{"formula": "Mn1 Ni4", "sg": "I4/m", "xc": "r²SCAN", "C16 [GPa]": -35.9}
{"formula": "Ag1 Al1 Se4 Sn1", "sg": "Imma", "xc": "r²SCAN", "C11 [GPa]": 96.3, "C12 [GPa]": 32.9, "C13 [GPa]": 53.6, "C22 [GPa]": 114, "C23 [GPa]": 59.3, "C33 [GPa]": 80.5}
{"formula": "La3Co2Sn7", "sg": "Cmmm", "xc": "r²SCAN", "C11 [GPa]": 133, "C12 [GPa]": 46.8, "C13 [GPa]": 46.3, "C22 [GPa]": 134, "C23 [GPa]": 45.4, "C33 [GPa]": 119}
{"formula": "Al5 V1", "sg": "P6₃22", "xc": "r²SCAN", "C11 [GPa]": 192, "C12 [GPa]": 62.3, "C13 [GPa]": 54.9, "C33 [GPa]": 209, "C44 [GPa]": 81.2}